Computed values

Q: What does HSE06 give for trigonal Hg5CdS6 (space group P31m)?
A: The net magnetic moment is 0.0 μB/atom.

Task: estimate the r²SCAN result for Mg6WO8 (space group Cmmm).
Answer: net magnetic moment 0.0 μB/atom

Q: What does r²SCAN give for tetragonal Pd5Au6Sb (space group P4/mmm)?
A: The net magnetic moment is 0.0 μB/atom.

Task: estimate the r²SCAN result for hexagonal LiCu (space group P-6m2).
Answer: net magnetic moment 0.0 μB/atom

Q: What does r2SCAN+rVV10 give for triclinic Dy4MgScAlZrO12 (space group P-1) (remark: 4f moments left out)?
A: The net magnetic moment is 0.0 μB/atom.

Q: What does r²SCAN give for hexagonal Nb3C2N (space group P63/mmc)?
A: The net magnetic moment is 0.0 μB/atom.

Q: What does r²SCAN give for CaPdO2 (space group C2/m)?
A: The net magnetic moment is 0.0 μB/atom.

Task: estimate the r²SCAN result for tetragonal Pd5Zn2In2 (space group P4/mmm).
Answer: net magnetic moment 0.0 μB/atom